According to PET-OMAD-S (machine-learned potential), BeHgSiSe4 (I-4) (on the lattice of BeHgGeSe4) has a bulk modulus of 39 GPa.
According to MACE-MPA-0 (machine-learned potential), Zr2Ni12Si7 (P-3) has a bulk modulus of 160 GPa.
At the SOGGA11 level, the Hf-Mn-Au-Rh compound HfMnAuRh (F-43m) shows a bulk modulus of 139 GPa.
According to MACE-MPA-0 (machine-learned potential), the Sr-Pt-Ni compound Sr₂PtNi₃ (R-3m) has a bulk modulus of 87 GPa.
At the SevenNet-l3i5 (machine-learned potential) level, the Pt-Fe-Zn compound Pt₄FeZn₃ (I4/mmm) shows a bulk modulus of 185 GPa.
According to DFT-PBEsol, the Zr-Zn-Al compound Zr₅Zn₂Al (I4/mmm) has a bulk modulus of 108 GPa.
At the PET-OMAD-S (machine-learned potential) level, Sr₄SSe₃ (Cmmm) shows a bulk modulus of 48 GPa.
According to DFT-PBEsol, Ba2Al2O5 (P4/mmm) (at 20 GPa) has a bulk modulus of 222 GPa.
At the vdW-DF-cx level, Y₂Sb (yttrium antimonide) (P4/nmm) shows a bulk modulus of 67 GPa.
At the MACE-MPA-0 (machine-learned potential) level, MoFe₃B₄ (molybdenum iron boride) (P-1) shows a bulk modulus of 244 GPa.
At the PET-OMat-S (machine-learned potential) level, Co5Fe3 (Pmmm) shows a bulk modulus of 173 GPa.
According to DFT-PBEsol, the Hf-Mn-Al compound Hf₃Mn₄Al (R-3m) has a bulk modulus of 164 GPa.
At the PET-OMat-S (machine-learned potential) level, HfZr₂N (hafnium zirconium nitride) (Cmc2₁) shows a bulk modulus of 126 GPa.
According to MACE-MPA-0 (machine-learned potential), C15 NpOs₂ has a bulk modulus of 257 GPa.
According to PET-OMat-S (machine-learned potential), the Fe-Co-Ni compound FeCo₂Ni (P4/mmm) has a bulk modulus of 174 GPa.
According to DFT (r2SCAN), Ti5Fe (Cmmm) has a bulk modulus of 134 GPa.
At the PET-MAD-S 1.6 (machine-learned potential) level, Ta4IrZn3 (Pmmm) shows a bulk modulus of 179 GPa.
According to DFT (r2SCAN), Ti₂WMoC₄ (titanium tungsten molybdenum carbide) (C2/m) has a bulk modulus of 316 GPa.
At the rVV10 level, Sc₂MnFeIr₂Al₂ (P-4m2) shows a bulk modulus of 145 GPa.
At the MACE-MPA-0 (machine-learned potential) level, CoPtF₆ (cobalt platinum fluoride) (P-31c) shows a bulk modulus of 47 GPa.
At the hybrid DFT (HSE06) level, VIr4Ni3 (I4/mmm) shows a bulk modulus of 309 GPa.
According to hybrid DFT (HSE06), In₃AuAl₃Ge₂ (indium gold aluminum germanide) (P-62m) has a bulk modulus of 71 GPa.
According to PET-OMat-S (machine-learned potential), the Ir-Sn compound IrSn₄ (P3₁21) has a bulk modulus of 72 GPa.
According to PET-OMat-S (machine-learned potential), Ca₂CoCuN₂ (calcium cobalt copper nitride) (Pmmm) has a bulk modulus of 100 GPa.